amorphous oxide of In and Ga in the atomic ratio 1:2, In atom (bonded to 5 O; 3.93 Å from the defect) at an O vacancy (charge +2; the missing O was bonded to 1 In and 2 Ga; nearest metals Ga at 2.1 Å, In at 2.1 Å, Ga at 2.2 Å, Ga at 2.6 Å and Ga at 3.4 Å); LAK on r2SCAN geometries (remark: such values missed their lab check, which had only other elements; a learned potential made the glass); ¹¹⁵In C_Q: -229 MHz
amorphous oxide of In and Ga in the atomic ratio 1:1, In atom (bonded to 6 O; 3.90 Å from the defect) at an O vacancy with one H 2.4 Å away (charge -1; as H on metal; the missing O was bonded to 1 In and 2 Ga; the metals nearest to the vacant site are Ga at 1.3 Å, In at 1.9 Å, Ga at 2.2 Å, Ga at 3.6 Å and In at 3.6 Å); HSE06 on r2SCAN geometries (remark: such values missed their lab check, which had only other elements; a learned potential made the glass; metals trap two of the electrons, and in HSE06 such forms are almost never as stable as charge +1; the sign means little, as η is near 1); ¹¹⁵In C_Q: 179 MHz
amorphous InGaZnO_x (In/Ga/Zn molar ratio 10/1/1), In atom (bonded to 5 O; 2.83 Å from the defect) at interstitial H (charge -1; as a hydroxyl; nearest metals In at 2.7 Å, In at 2.8 Å, In at 2.8 Å, In at 3.0 Å and In at 3.0 Å); HSE06 on r2SCAN geometries (remark: such values missed their lab check, which had only other elements; a learned potential made the glass; metals trap two of the electrons, and in HSE06 such forms are almost never as stable as charge +1; includes a lasting rearrangement of the glass); ¹¹⁵In C_Q: 241 MHz
amorphous oxide of In and Zn in the atomic ratio 2:1, In atom (bonded to 6 O at 2.17 to 2.42 Å), sample 6, generated by quenching, no defect introduced; r2SCAN (remark: such values missed their lab check, which had only other elements; a learned potential made the glass); ¹¹⁵In C_Q: 219 MHz; η (EFG): 0.23
amorphous In-Ga-Zn oxide (In:Ga:Zn = 2:1:2), In atom (bonded to 5 O at 2.08 to 2.22 Å), defect-free, quenched sample 5; r2SCAN (remark: such values missed their lab check, which had only other elements; a learned potential made the glass); ¹¹⁵In C_Q: 172 MHz; η (EFG): 0.35
amorphous In-Zn oxide (In:Zn = 5:1), In atom (bonded to 6 O at 2.04 to 2.42 Å), defect-free, quenched sample 6; r2SCAN (remark: such values missed their lab check, which had only other elements; a learned potential made the glass); ¹¹⁵In C_Q: -293 MHz; η (EFG): 0.83
amorphous oxide of In and Ga in the atomic ratio 2:1, In atom (bonded to 6 O; 3.77 Å from the defect) at an O vacancy (charge +2; the missing O was bonded to 2 In and 1 Ga; nearest metals Ga at 2.0 Å, In at 2.3 Å, In at 2.5 Å, Ga at 2.7 Å and In at 3.0 Å); LAK on r2SCAN geometries (remark: such values missed their lab check, which had only other elements; a learned potential made the glass); ¹¹⁵In C_Q: 278 MHz
amorphous In-Ga-Zn oxide (In:Ga:Zn = 2:3:1), In atom (bonded to 5 O at 2.07 to 2.18 Å), defect-free, quenched sample 7; r2SCAN (remark: such values missed their lab check, which had only other elements; a learned potential made the glass); ¹¹⁵In C_Q: -130 MHz; η (EFG): 0.75
amorphous InGaZnO_x (In/Ga/Zn molar ratio 3/2/1), In atom (bonded to 6 O; 3.41 Å from the defect) at interstitial H (charge +1; as a hydroxyl; nearest metals Ga at 2.4 Å, In at 2.6 Å, Ga at 2.7 Å, Ga at 3.1 Å and Ga at 3.2 Å); LAK on r2SCAN geometries (remark: such values missed their lab check, which had only other elements; a learned potential made the glass; includes a lasting rearrangement of the glass); ¹¹⁵In C_Q: 240 MHz
a-In2O3, In atom (bonded to 6 O at 2.07 to 2.57 Å), sample 6, generated by quenching, no defect introduced; r2SCAN (remark: such values missed their lab check, which had only other elements; a learned potential made the glass); ¹¹⁵In C_Q: -171 MHz; η (EFG): 0.61
amorphous In-Zn oxide (In:Zn = 1:2), In atom (bonded to 5 O; 3.42 Å from the defect) at an O vacancy holding one H (charge +1; as H on metal; the missing O was bonded to 1 In and 3 Zn; nearest metals Zn at 1.9 Å, Zn at 1.9 Å, In at 2.4 Å, Zn at 2.8 Å and In at 3.0 Å); HSE06 on r2SCAN geometries (remark: such values missed their lab check, which had only other elements; a learned potential made the glass; includes a lasting rearrangement of the glass); ¹¹⁵In C_Q: -297 MHz
amorphous oxide of In and Ga in the atomic ratio 3:1, In atom (bonded to 5 O at 2.07 to 2.21 Å), sample 5, generated by quenching, no defect introduced; r2SCAN (remark: such values missed their lab check, which had only other elements; a learned potential made the glass; the sign means little, as η is near 1); ¹¹⁵In C_Q: -232 MHz; η (EFG): 0.97
amorphous InGaZnO_x (In/Ga/Zn molar ratio 2/1/3), In atom (bonded to 6 O at 2.09 to 2.52 Å), sample 3, generated by quenching, no defect introduced; HSE06 on r2SCAN geometries (remark: such values missed their lab check, which had only other elements; a learned potential made the glass); ¹¹⁵In C_Q: 221 MHz
amorphous InGaZnO_x (In/Ga/Zn molar ratio 5/1/3), In atom (bonded to 5 O; 3.83 Å from the defect) at an O vacancy holding one H (charge -1; as H on metal; the missing O was bonded to 3 In and 1 Zn; nearest metals In at 1.6 Å, In at 2.0 Å, Zn at 2.1 Å, In at 2.7 Å and In at 3.4 Å); r2SCAN (remark: such values missed their lab check, which had only other elements; a learned potential made the glass; it may ionize in a larger cell; metals trap two of the electrons, and in HSE06 such forms are almost never as stable as charge +1); ¹¹⁵In C_Q: -227 MHz; η (EFG): 0.27
amorphous InGaZnO_x (In/Ga/Zn molar ratio 3/1/1), In atom (bonded to 6 O at 2.04 to 2.53 Å), sample 7, generated by quenching, no defect introduced; r2SCAN (remark: such values missed their lab check, which had only other elements; a learned potential made the glass); ¹¹⁵In C_Q: -345 MHz; η (EFG): 0.79
amorphous InGaZnO_x (In/Ga/Zn molar ratio 5/1/6), In atom (with a share of the trapped electrons; neighbours O at 2.14, 2.15 and 2.20 Å; nearest metal Ga at 2.77 Å; 1.7 Å from the defect) at an O vacancy holding one H (charge -1; as H on metal; the missing O was bonded to 2 In and 1 Ga; nearest metals Ga at 1.6 Å, In at 1.7 Å, In at 2.4 Å, Zn at 3.3 Å and Zn at 3.7 Å); LAK on r2SCAN geometries (remark: such values missed their lab check, which had only other elements; a learned potential made the glass; it may ionize in a larger cell; metals trap two of the electrons, and in HSE06 such forms are almost never as stable as charge +1); ¹¹⁵In C_Q: 309 MHz; η (EFG): 0.48
amorphous oxide of In and Zn in the atomic ratio 1:3, In atom (bonded to 5 O at 2.11 to 2.19 Å), sample 6, generated by quenching, no defect introduced; r2SCAN (remark: such values missed their lab check, which had only other elements; a learned potential made the glass); ¹¹⁵In C_Q: 228 MHz; η (EFG): 0.72